HSE06 on r2SCAN+rVV10 geometries run on isolated slab with 2 metal-atom layers built from bulk P21/c ZrO2 in the (111) orientation, 4 O per face in a 49 Å² surface unit cell, each replaced with 2 F (remark: not checked against measurements; the k-mesh can miss a band edge) finished: ionisation energy (mean of both faces) = 11.09 eV, electron affinity (mean of both faces) = 4.95 eV, calculated band gap (counting any surface states) = 6.14 eV
one-shot HSE06 on r2SCAN+rVV10 orbitals and geometries run on a free-standing (112) film of 8 cation layers cut from tetragonal (P42/nmc) HfO2, indexed on a 3.6 × 3.6 × 5.2 Å cell, bare (remark: not checked against measurements; it may have no barrier to the lower form; only metastable; the k-mesh can miss a band edge) finished: ionisation energy (face with the higher vacuum level) = 6.36 eV, ionisation energy (face with the lower vacuum level) = 6.33 eV, electron affinity (face with the higher vacuum level) = 1.27 eV, electron affinity (face with the lower vacuum level) = 1.25 eV, calculated band gap (counting any surface states) = 5.09 eV
one-shot HSE06 on r2SCAN+rVV10 orbitals and geometries run on Pbcn Hf0.5Zr0.5O2 (111) slab in vacuum (2 cation layers), indices based on a 4.9 × 5.7 × 5.2 Å unit cell, layered Hf/Zr ordering, bare surfaces (remark: not checked against measurements; the film left that phase as it relaxed, and what it became depends on the search; the k-mesh can miss a band edge) finished: ionisation energy (mean of both faces) = 7.94 eV, electron affinity (mean of both faces) = 2.16 eV, calculated band gap (counting any surface states) = 5.78 eV